formula & system & functional & remark & result \\
\hline
gaseous hydrogen iodide (HI) & I atom (bonded to H), free molecule & r2SCAN+rVV10 & - & d_I-H 1.61 Å \\
a-GaZnO (Ga:Zn = 5:1) & O atom (of a hydroxyl; neighbours Ga at 1.86 Å (which has 4 O), Zn at 2.15 Å (4 O); H at 0.972 Å; 0.97 Å from the defect) at interstitial H (charge -1; as a hydroxyl; nearest metals Ga at 2.3 Å, Zn at 2.8 Å, Ga at 3.0 Å, Ga at 3.1 Å and Ga at 3.1 Å) & r2SCAN & not checked against measurements; a learned potential made the glass; metals trap two of the electrons, and in HSE06 such forms are almost never as stable as charge +1; without the cell's charged background, about 0.2 eV higher per unit of positive charge; with the core hole its sign may differ & O 1s binding energy shift in the initial-state approximation, relative to the O mean in the pristine film 0.14 eV; initial-state oxygen 1s core-electron binding energy minus that of the same atom without the defect -0.25 eV \\
rutile TiO2 supercell (8 formula units) containing 1 interstitial H plus 1 Al substituting for Ti & most energetically favorable configuration examined, (001) film with +2% biaxial misfit strain, symmetry P1 & DD-PBE0 on r2SCAN+rVV10 geometries & not checked against measurements & calculated VBM–CBM gap 3.6 eV \\
Ru(Me-amd)2(CO)2 adsorbed on Al-terminated RuAl(100) & Me-amd: N,N'-dimethylacetamidinate & detailed balance with unit sticking on r2SCAN+rVV10//rev-vdW-DF2 & the same calculation in rev-vdW-DF2 missed its lab check on binding energies & log10 of the desorption rate constant in s⁻¹ at 200 °C -1.3; log10 of the desorption rate constant in s⁻¹ at 300 °C 2.8; log10 of the desorption rate constant in s⁻¹ at 400 °C 5.6 \\
gaseous ZrO2 & name: zirconium dioxide & ωB97M-V//ωB97X-D3(BJ) & - & O 2p character of the orbital vacated on vertical ionization 97 %; hole-orbital RMS radius (vertical ionisation) 1.7 Å \\
OH-terminated a-SiO2, 4.1 OH/nm² & etch step (*O)3Si(OH) + SF4(g) → (*O)3SiF + SF3(OH)(g) (SF4 replacing OH), initial first coordination shell of one Si: four O neighbors at 1.59, 1.61, 1.64, 1.65 Å, in-plane cell area 1.45 nm² & rev-vdW-DF2//r2SCAN+rVV10 & r2SCAN+rVV10 missed its lab check on barriers; one patch of a glass that a learned potential made; one site of one small amorphous model; the surface is metastable, as it has a lower form & activation barrier relative to the adsorbed state 1.11 eV; transition state energy with respect to the separated reactants 0.65 eV; backward barrier from the adsorbed product state 1.19 eV \\
gas-phase dissociation AlMeBr → AlBr + CH3 & - & CCSD(T)//ωB97X-D3(BJ) & not checked against measurements & BDE at 0 K 1.43 eV \\
Si0.5Ge0.5(100), with OH on each dimer's Si and H on its Ge, on alternate sides of the row & etch step (*Ge)2(*GeH)Si(OH) + HCl(g) → (*Ge)2(*GeH)SiCl + H2O(g) (HCl replacing OH), at the Si that starts bonded to O at 1.66, Ge at 2.39, Ge at 2.39 and Ge at 2.46 Å, whose 1.66 Å bond breaks, 1.22 nm² cell & r2SCAN+rVV10 & one random arrangement of the alloy & zero-point vibrational energy (ZPVE) correction to the barrier height from the adsorbed state 0.07 eV; ZPE correction to the transition-state energy relative to the separated reactants 0.14 eV; zero-point energy correction to the adsorption energy prior to reaction 0.06 eV; ZPE(separated products) − ZPE(separated reactants) 0.06 eV \\